Calculated properties

an extra Rh atom in amorphous Nb2O5, charge +3, mean over cells' lowest sites / DFT-r2SCAN (remark: a learned potential made the glass) / Bader charge of Rh: 1.42 e / net spin moment: 0.0 μB
bare Rh(111) slab, surface Rh atom (bonded to 9 Rh, and to Ru of the adsorbate; level with the adsorbate-free surface's top heavy atom; one of 2 alike) beside intact adsorbed Ru(EtCp)2, adsorption density 1.01 nm⁻² / r2SCAN on r2SCAN+rVV10 geometries (remark: partly dissociated, with a bond stretched by over 18%) / Bader charge of Rh (ground state): -0.10 e / Bader charge of Rh (with the core hole, counting its charge): -0.21 e